Simulation summary

When Na5Mn6Sb4As2 (Cm) is calculated with r²SCAN, the volume per atom is 24 Å^3/atom.
We ran r²SCAN on Tl3Fe4F13 (I4/mmm) (remark: the magnetic order is undecided) and found that its magnetization M is 0.0 Bohr magnetons per atom.
When NdCu3FeTi3O12 (R-3) is calculated with r2SCAN+U (remark: 4f moments left out), the magnetization M is 0.1 Bohr magnetons per atom.
We ran r2SCAN+rVV10 on AgInSnS4 (Imma) and found that its D_calc is 4.99 g/cc, its energy relative to the most stable decomposition products is -30 meV/atom and its atomization energy per atom is 3.66 eV atom⁻¹. When AgInSnS4 (cubic, Fd-3m) is measured, the density is 4.91 g/cm³.
We ran GGA-PBE on Sc2MnRh5B2 (P4/mbm) and found that its D_calc is 8.42 g/cc, its energy relative to the most stable decomposition products is -19 meV/atom, its atomization energy per atom is 6.08 eV atom⁻¹ and its total DOS at the Fermi energy is 0.41 per eV per atom.
We ran r²SCAN on VWFe (I4mm) and found that its volume per atom is 14 Å^3/atom.
We ran r²SCAN on CsAuS2 (P4/mbm) and found that its calculated VBM–CBM gap is 1.3 eV.
We ran r²SCAN on Sc2Hf5O13 (P1) and found that its formation energy is -3.8 eV atom⁻¹.
When ZnBe2N2 (I4/mmm) is calculated with GGA-PBEsol, the magnetization M is 0.0 Bohr magnetons per atom.
We ran r²SCAN on YOs2Ge2 (I4/mmm) and found that its magnetization M is 0.0 Bohr magnetons per atom.
We ran r²SCAN on K2PdSb2 (Cmcm) (no spin) and found that its calculated direct band gap is 0.92 eV.
We ran r²SCAN on K2FeIO6 (P-31c) and found that its D_calc is 4.06 g/cc, its energy relative to the most stable decomposition products is 27 meV/atom and its atomization energy per atom is 3.70 eV atom⁻¹.
We ran r2SCAN+U on Fe6OF11 (Amm2) and found that its magnetization M is 0.1 Bohr magnetons per atom.
When scandium fluoride (P63/mmc) (no spin) is calculated with r2SCAN+rVV10, the D_calc is 2.79 g/cc and the atomization energy per atom is 5.70 eV atom⁻¹. As measured, ScF3 (Pm-3m) has a density of 2.5 g/cm³ and a cohesive energy of 5.86 eV per atom (heats of formation).
We ran r2SCAN+rVV10 on α-silver antimony sulfide (C2/c) and found that its magnetization M is 0.0 Bohr magnetons per atom.
When Lu5AgSe8 (P-1) is calculated with r2SCAN+rVV10, the formation energy is -1.8 eV atom⁻¹.